Simulation summary

Q: What does r2SCAN+rVV10 give for the reaction Ti(NMe2)3* → Ti(NMe2)2* + NMe2* (further dissociation; following Ti(NMe2)4 → Ti(NMe2)3* + NMe2*; the grafted Ti is bonded to one Ge of the surface) on bare Ge(100) surface with buckled (asymmetric) dimers ordered p(2×2) (1.28 nm² cell) (remark: the reference surface isn't in its lowest form)?
A: The N-Ge bond length of the newly formed bond in the product is 1.97 angstrom.